First-principles data

Task: estimate the HSE06 on r²SCAN+rVV10 geometries result for a T-phase (P42/nmc) ZrO2 (110) film with 6 layers of metal ions and vacuum on both sides (Miller indices referred to a 3.6 × 3.6 × 5.2 Å cell, 3 H2O adsorbed per 26 Å² surface cell on each side) (remark: not checked against measurements; some molecules are loosely bound and turn easily; sensitive to the arrangement of H; the k-mesh can miss a band edge).
Answer: mean IE of the two faces 6.81 eV, depth of the conduction band minimum below the vacuum level, averaged over both faces 1.07 eV and calculated bandgap (counting any surface states) 5.74 eV

Q: What does r²SCAN+rVV10 give for the 8-cation-layer free-standing (111) slab of cubic P-43m HfO2 (clean slab with symmetry constraints) (remark: the same calculation in HSE06 missed its lab check; keeps its phase only while its symmetry is held; the k-mesh can miss a band edge)?
A: The E_vac − E_VBM(bulk) on the side with the higher vacuum level is 7.71 eV and the bulk-referenced ionization potential on the side with the lower vacuum level is 7.66 eV.

Task: estimate the one-shot HSE06 on r²SCAN+rVV10 orbitals and geometries result for a free-standing (100) film of 6 cation layers cut from antipolar orthorhombic (Pbca) Hf0.5Zr0.5O2 (indexed on a 10.0 × 5.2 × 5.1 Å cell, Hf and Zr in alternate planes, in-plane lattice relaxed, with areas as cut, bare) (remark: not checked against measurements; the k-mesh can miss a band edge).
Answer: mean IE of the two faces 8.20 eV, depth of the conduction band minimum below the vacuum level, averaged over both faces 2.88 eV and calculated bandgap (counting any surface states) 5.31 eV